First-principles data

Crystal & Case & Theory & Remark & Reaction energy per molecule relative to the uncoated surface and gas-phase molecules (negative = favorable) [eV] & φ (uncoated substrate) [eV] \\
\hline
clean Cu(111) & ordered monolayer of the alkyne C8H6 (R-C≡CH → RCC* + ½ H2, R = phenyl), 5.21 molecules per square nanometre, with 2 in the computational cell & r²SCAN+rVV10 on rev-vdW-DF2 geometries & not checked against measurements & -1.25 & 4.97 \\